Simulation summary

| formula | space group | system | theory | result |
|---|---|---|---|---|
| V2GeO6 | C2/m, no. 12 | non-spin-polarized | WC | DOS near EF (about ±0.4 eV) 0.730 states/eV per atom |
| Zn5Cu | P4/mmm | - | r2SCAN meta-GGA | DOS near EF (about ±0.2 eV) 0.303 states/eV per atom |
| NaLiGeTeO6 | R3, no. 146 | -1% isotropic strain within the (0001) plane | GW (G0W0 from r2SCAN) | computed smallest direct gap 6.668 eV |
| NaAgCdSeS | P3m1, no. 156 | uniaxially strained by -1.5% along [1-100] | HSE06 hybrid DFT | computed Eg 0.70 eV |